We ran r²SCAN+rVV10 shifted to the HSE06 gap on Na2AcPuTe4 (space group P2/m) and found that its refractive index at 589 nm (nearly perpendicular to the bc plane) is 2.56, its refractive index at 589 nm (at 6° from c) is 2.81 and its refractive index at 589 nm (along b) is 2.82.

When C₁₄H₁₄O₅ (space group P1̄) is calculated with r²SCAN+rVV10 shifted to the HSE06 gap, the refractive index at 589 nm (at 56° from c) is 1.57, the refractive index at 589 nm (at 46° from a) is 1.80 and the refractive index at 589 nm (at 37° from c) is 2.47.

When LiPmTe₂ (space group R3̄m) is calculated with r²SCAN+rVV10 shifted to the HSE06 gap, the refractive index at 589 nm (across c) is 3.29 and the refractive index at 589 nm (along c) is 3.07.

When K2MgSnO4 (space group I-4) is calculated with r²SCAN shifted to the HSE06 gap, the refractive index at 589 nm (across c) is 1.71 and the refractive index at 589 nm (along c) is 1.70.